Simulation summary

compound & space group & functional & heat of formation [eV per atom] \\
\hline
monoclinic Cu$_{3}$GeBr$_{2}$F$_{6}$ & C2/m & r2SCAN & -1.62 \\
K3GdGe3O8(OH)2 & Pnma & r2SCAN & -2.08 \\
orthorhombic V$_{3}$GeN & Cmcm & r2SCAN & -0.80 \\
triclinic C$_{21}$H$_{24}$O$_{11}$ & P1 & r2SCAN+rVV10 & -0.42 \\
orthorhombic Mg-Zn-Al compound Mg$_{5}$Zn$_{6}$Al & Immm & r2SCAN & -0.04 \\
monoclinic SnO(SO$_{4}$) & C2/c & r2SCAN & -1.51 \\
monoclinic Ni(NH$_{3}$)$_{2}$Br$_{2}$ & C2/m & r2SCAN+U+rVV10 & -0.56 \\
tetragonal Ti$_{2}$FeIr$_{2}$CuAl$_{2}$ & P-4m2 & r2SCAN & -0.76 \\